bare TiN(100), full inhibitor layer of tris(dimethylamino)(methyl)silane (bound by SiMe(NMe2)3 → SiC7H20N3* + ½ H2), 1.78 nm² cell, 1.1 molecules per nm² | r²SCAN+rVV10 (remark: its electronic state is in doubt; this layer may not form) | mean carbon-titanium bond length to the surface: 2.22 Å | mean nitrogen-titanium bond length to the surface: 2.45 Å | mean charge of a molecule's largest adsorbed fragment from Bader analysis: -0.63 e | change in cell dipole moment relative to the uninhibited surface, positive with the positive end outward: 0.59 e Å